CsCr5S8 (C2/m) (temp. 300 K) was studied in r2SCAN, where its wavenumber below which vibrational modes carry 50% of the heat current equals 82 cm-1 and its wavenumber below which vibrational modes carry 90% of the heat current equals 187 cm-1.
TlSbO2 (C2/c) (at 300 K) was studied in r2SCAN+rVV10, where its median speed of heat-carrying phonons along the highest-κ direction equals 1.9 km s⁻¹ and its κ-weighted median phonon lifetime for transport along the most conductive direction equals 8.0 ps.